| Formula | System | Method | Remark | Result |
|---|---|---|---|---|
| cubic gallium(III) arsenide | interstitial Co, charge state +1, 2 unpaired electrons | PBEsol (partly with r2SCAN force constants) + T-matrix | not checked against measurements; the defect's scattering is probably a little low; a charged defect's resonance can depend on the cell's size; leaves out scattering by the defect's spin or reorientation | lowest resonant phonon-scattering frequency (sharp or broad, from the scattering phase shifts) 3.2 THz |
| bond cleavage in adsorbed SiF2CH3 yielding SiFCH3* + F* on the Mo/Si termination of tetragonal MoSi2(110) | - | r2SCAN+rVV10//rev-vdW-DF2 | not checked against measurements | reaction energy (each species adsorbed separately) 0.62 eV |
| gaseous TeOCl2 | name: dichlorooxotellurium | G0W0@ωB97X-D3(BJ)//ωB97X-D3(BJ) | - | binding energy of occupied level 1 (counted from the highest, with levels of like energy grouped) 10.8 eV |
| the gas-phase oxidative addition TaHCp2 + CH4 → TaH2(CH3)Cp2 | - | transition-state theory with Eckart tunneling on ωB97M-V//ωB97X-D3(BJ) | this method missed its lab check on rates; needs a change of spin, so may be far slower; may be far slower at low pressure; strong spin-orbit coupling is left out | log10 of the rate constant in cm³ molecule⁻¹ s⁻¹ (100 °C, singlet path, high-pressure limit) -19.1; log10 of the rate constant in cm³ molecule⁻¹ s⁻¹ (200 °C, singlet path, high-pressure limit) -18.0; log10 of the rate constant in cm³ molecule⁻¹ s⁻¹ (300 °C, singlet path, high-pressure limit) -17.2; log10 of the rate constant in cm³ molecule⁻¹ s⁻¹ (400 °C, singlet path, high-pressure limit) -16.7 |
| elementary step Me-amd* → CH3NC(CH3)NCH2* + H* over the Co/Si-terminated CoSi2(110) slab | Me-amd: N,N'-dimethylacetamidinate | harmonic transition-state theory on rev-vdW-DF2 | this method missed its lab check on barriers | log10 of the forward rate constant in s⁻¹ (200 °C) 3.7; log10 of the forward rate constant in s⁻¹ (300 °C) 5.2; log10 of the forward rate constant in s⁻¹ (400 °C) 6.3; log10 of the backward rate constant in s⁻¹ (300 °C, per site at unit coverages) 3.2 |
| zincite (zinc(II) oxide) | interstitial Li neighboring a Na-for-Zn substitution, charge 0, atom: Li with 3 O at 1.87 to 1.94 Å, 1 Na at 2.41 Å and 5 Zn at 2.43 to 2.52 Å, part of the defect | HSE06 ΔSCF on r2SCAN geometries | such values missed their lab check, which had only other elements | core-level Li 1s binding-energy shift (relative to Li on Zn's site at charge -1) 2.08 eV |
| wurtzite gallium(III) nitride | vacant Ga site neighboring an In-for-Ga substitution, total magnetic moment 3 μB for q = 0 and 2 μB for q = -1 | DD-r2SCAN | the spin is unsure; other motions may carry the capture; the carrier moves to other atoms on the way, and a lower barrier may exist; such barriers missed their lab check, and real ones can be far lower | Marcus capture barrier (hole capture at charge -1) 0.48 eV |
| rocksalt magnesia | Au-for-Mg substitution, total magnetic moment 2 μB for q = +1 and 1 μB for q = 0 | HISS + one-dimensional multiphonon theory with HSE06 coupling | the spin is unsure; the carrier changes its orbital on the way; other routes probably dominate; such values missed their lab check badly, and real capture can be far faster | direct multiphonon capture cross-section at 300 K (hole capture at charge 0) 2e-24 cm² |